Calculated properties

According to PBEsol, In4Al2PSb5 [P3m1] ((0001) biaxial strain, ε = -3%) has a lowest optical phonon frequency at Γ (imaginary shown as negative) of 21.66 cm^-1. At the PBEsol level, trilead tetraoxide [Pbam] (+4.5% [010] uniaxial strain) shows a lowest optical phonon frequency at Γ (imaginary shown as negative) of 28.70 cm^-1, an ε∞ (isotropic average) of 6.820 and a mean long-wavelength refractive index of 2.611. Experimentally, unstrained Pb3O4 (minium) has a refractive index of 2.42 (at 589 nm, single listed value). At the HSE06+D3(BJ) level, TiSeTe [P-3m1] (using the HfSeTe cell parameters) shows a lowest optical phonon frequency at Γ (imaginary shown as negative) of 24.33 cm^-1. According to PBEsol, LuCu4In intermetallic [F-43m] ((001) biaxial strain, ε = +3.6%) has a lowest optical phonon frequency at Γ (imaginary shown as negative) of 97.93 cm^-1.